Simulation summary

Formula & Symmetry & Method & Result & measured \\
\hline
RbGe4BSe10 & I-4 & r²SCAN+rVV10 & density 3.57 g/cm³; cohesive energy 3.54 eV/atom & - \\
BaBi$_{2}$O$_{6}$ & P$\bar{3}$1m & r2SCAN meta-GGA & density 6.87 g/cm³; energy above competing phases -10 meV/atom; cohesive energy 4.12 eV/atom & - \\
MgCr$_{2}$N$_{3}$ & P$\bar{3}$m1 & r2SCAN meta-GGA & density 5.22 g/cm³; energy above competing phases 11 meV/atom; cohesive energy 4.70 eV/atom; states at Fermi level 0.54 per eV per atom & - \\
Pb$_{7}$MoS$_{24}$ & Pm & r²SCAN+rVV10 & density 4.82 g/cm³; energy above competing phases 163 meV/atom; cohesive energy 3.37 eV/atom & - \\
trisilicon tetranitride & R$\bar{3}$ & r2SCAN meta-GGA & density 3.22 g/cm³; energy above competing phases 144 meV/atom; cohesive energy 5.88 eV/atom & Si3N4 (phase not stated): density 3.2 g/cm³ (fiber); Si3N4 (α, P31c): cohesive energy 3993.2 kJ/mol \\
ScV$_{2}$O$_{4}$ & P3$_{1}$21 & r2SCAN meta-GGA & density 4.60 g/cm³; energy above competing phases 56 meV/atom; cohesive energy 6.46 eV/atom; states at Fermi level 0.13 per eV per atom & - \\
Ac$_{2}$C$_{2}$N & C2/m & r²SCAN+rVV10 & density 8.29 g/cm³; energy above competing phases 38 meV/atom; cohesive energy 6.24 eV/atom; states at Fermi level 0.30 per eV per atom & - \\
W$_{9}$PoO$_{30}$ & P1 & r²SCAN+U & density 7.38 g/cm³; energy above competing phases 38 meV/atom & - \\